| Crystal | Symmetry | Case | Theory | Remark | Result |
|---|---|---|---|---|---|
| MnFe2Al3 | P4/mmm | (101) surface, 10.8 Å film | r2SCAN | doubtful | work function 4.2 eV |
| Fe₂AgS₃ | - | film, in (001) orientation,, ~11 Å thick | LDA | doubtful | net moment 0.0 μB per atom |
| NbSiSe | P4/nmm | Zn_Si defect, 1/8 substitution | LDA | - | density of states within about 0.4 eV of the Fermi level 0.453 states/eV per atom |
| Y₆PtIn₂ | P6̄2m | Zr_Y defect (14-fold site), 1/18 substitution | r2SCAN+SOC | - | density of states within about 0.4 eV of the Fermi level 1.196 states/eV per atom |
| Y₃Si₄ | Cmcm | Ge_Si defect (next to 2 Si), 1/16 substitution | PET-OMat-S (machine-learned potential) | - | substitution energy 0.0 eV |
| MgCo₂BiO₆ | R3 | Co_Mg× defect, supercell of 40 atoms | PBEsol | - | density of states within about 0.4 eV of the Fermi level 0.516 states/eV per atom; spin polarisation near the Fermi level -5.52 %; net spin moment of the cell 2.913 μB; largest spin moment on one atom 2.434 μB |
| Ga2BN3 | Imm2 | - | GW (G0W0@r2SCAN) | - | calculated widest gap near the Fermi level 4.051 eV; calculated gap between filled and empty levels 4.051 eV |
| BiAlO3 | - | (100) film, about 8 Å thick (on the ordered crystal's own axes), with Y for the outermost Bi | HSEsol | - | ionization potential 6.7 eV |